polar orthorhombic hafnium oxide (space group No. 29), W_Hf defect, charge 0, spin 1, about C1 symmetry, nucleus: Hf with 7 O at 2.04 to 2.25 Å, 3.51 Å from the atom with the most spin; DD-PBE0 on HSE06 geometries (remark: hardly checked against measurements for such a metal; the electron may be partly the host's own; the isotropic part lacks core polarization); ¹⁷⁷Hf Fermi contact hyperfine interaction 5.71 MHz; axial part (A∥ − A_iso)/2 of the ¹⁷⁷Hf hyperfine tensor 0.34 MHz
HZO (space group No. 7), Mn_Hf defect, polar orthorhombic phase, Hf and Zr in alternate (001) planes, charge -1, spin 2, about C1 symmetry, nucleus: Hf with 7 O at 2.04 to 2.28 Å, 3.69 Å from the atom with the most spin, mean of 2 alike; DD-PBE0 on HSE06 geometries (remark: hardly checked against measurements for such a metal; the isotropic part lacks core polarization); ¹⁷⁷Hf Fermi contact hyperfine interaction 0.64 MHz; axial part (A∥ − A_iso)/2 of the ¹⁷⁷Hf hyperfine tensor 0.12 MHz